Within rev-vdW-DF2, the band of the O-H stretch of weakly hydrogen-bonded OH bonded to Si (mixed with the O-H stretch of hydrogen-bonded OH bonded to Si; one mode per cell) at the reacting site before the step O-H* + O-Si(nPr)Cl2* → (O)2Si(nPr)Cl* + HCl (earlier: Si(nPr)Cl3 binds at O-H and loses Cl as HCl) on SiO2 (amorphous, surface OH: 4.1 nm⁻²) (1.5 nm² cell) (remark: one small patch, and a learned potential made the glass) is found to have an avg. bond length (stretching bonds) of 0.976 angstrom.